Computed values

SCAN+rVV10 predicts that the (0 0 1) surface plane of V7Mo2 (C2/m, monoclinic) (film thickness 8.5 Å) has a calculated band gap Eg of 0.00 eV.
HSE06 predicts that Cu5GaAl2 (I4/mmm) has a calculated band gap Eg of 0.00 eV.